First-principles data

With BEEF-vdW, we obtain for RuCu5 (P4/mmm) a formation energy of 0.1 eV per atom.
With HSE06 hybrid DFT, we obtain for NbZrN2 (P-6m2, no. 187) (remark: doubtful: it includes the strain energy of another functional's geometry) a formation energy of -1.5 eV per atom.
With r²SCAN+SOC, we obtain for HfZrTa4Mo2C6 (Pm, no. 6) (-0.75% biaxial strain in the (010) plane) a density of states within about 0.4 eV of the Fermi level of 0.258 states/eV per atom.
With HSE06 hybrid DFT, we obtain for SmOF (samarium oxyfluoride) (P4/nmm, no. 129) (remark: doubtful) a computed band gap of 3.8 eV.